Computed values

crystal; symmetry; system; method; theoretical Eg [eV]
Sn2TlLiAs4; I-4, no. 82; pressure: 3 GPa; PBE0@PBE; 1.2